Computed values

| crystal | space group | case | method | result | experiment |
|---|---|---|---|---|---|
| CaCu5-type LaNi5 | P6/mmm | - | PBEsol | DOS near EF (about ±0.2 eV) 1.060 states/eV per atom; spin polarisation near the Fermi level -22.22 %; maximum local spin moment 0.315 Bohr magnetons | - |
| VAu₄ | C2/m | -1.6% biaxial strain in the (001) plane | PET-OMat-S (machine-learned potential) | average volume per atom 17.0 Å³ per atom | - |
| CrZn12 | Im-3 | on the lattice of CrAl12 | HSE06 | DOS near EF (about ±0.4 eV) 0.306 states/eV per atom; spin polarisation near the Fermi level 3.73 %; maximum local spin moment 3.891 Bohr magnetons | - |
| ZnTe | P42/mnm | +3% shear strain between [110] and [001] | PBEsol | threshold energy for strong absorption (10 per micrometer) 2.565 eV; power reflection coefficient at 589 nm 29.75 %; index of refraction n for 589 nm light 3.381; extinction coefficient k at 589 nm 0.238; index of refraction n for 193 nm light 1.248; extinction coefficient k at 193 nm 2.366 | unstrained ZnTe (zincblende, F-43m): refractive index = 2.8 (at 1030 nm) |
| ZrSiC₂ | P3m1 | +1.5% biaxial strain in the (0001) plane | r2SCAN | unit-cell parameter a 3.406 Å; lattice constant c 27.14 Å; crystal density 4.366 g cm⁻³; avg. NN distance rNN 1.971 Å; shortest Si nearest-neighbour distance 1.838 Å; distance from Si to its farthest first-shell neighbor 2.044 Å | - |
| Lu5Se4S | I4/mmm | - | HSE06 | calculated band-gap energy 0.00 eV | - |
| VH4 | C2/c | on the lattice of SnH4 | HSE06+D3(BJ) | magnetic moment per atom 0.20 μB/atom | - |
| FeCo₃Pd₃ | Cm | - | r2SCAN | magnetic moment per atom 1.38 μB/atom | - |
| Pb₄CdS₃Se₂ | I4/mmm | - | r2SCAN | crystal density 7.359 g cm⁻³; avg. NN distance rNN 2.772 Å; unit-cell parameter a 4.268 Å; lattice constant c 29.61 Å; average nearest-neighbor distance at the 6-coordinate Cd site 2.910 Å | - |
| Bi₆S₂Te₇ | C2/m | - | GFN1-xTB (tight binding) | average volume per atom 28.4 Å³ per atom | - |
| Ba₃Au₂Zn₂P₄ | P3̄m1 | - | r2SCAN | unit-cell parameter a 4.319 Å; lattice constant c 16.56 Å; crystal density 6.583 g cm⁻³; avg. NN distance rNN 2.700 Å; shortest Ba nearest-neighbour distance 3.242 Å; distance from Ba to its farthest first-shell neighbor 3.689 Å | - |
| Mn₂CoS₂O₄ | Cm | +0.8% uniaxial strain along [010] | r2SCAN+rVV10 | magnetic moment per atom 0.73 μB/atom | - |